Calculated properties

Task: estimate the PBE0-D3(BJ) result for the gas-phase reaction Mo(C2H4)(CO)5 → Mo(CO)5 + C2H4.
Answer: r(Mo-C), leaving ligand, reactant geometry 2.424 angstrom, cumulative Wiberg-Mayer bond order of the leaving ligand to the remaining fragment 0.59, total Bader charge of the departing ligand in the reactant complex -0.07 e and electronic dissociation energy with fragments kept at their geometries in the reactant 152 kJ/mol